Computed values

rev-vdW-DF2 predicts that TiCpCl3 adsorbed on Si-terminated C54-TiSi2(111) has a longest Ti-C bond length within the adsorbate of 2.37 Å, a C-C bond length within the adsorbate of 1.42 Å and a longest Ti-Cl bond length within the adsorbate of 2.29 Å.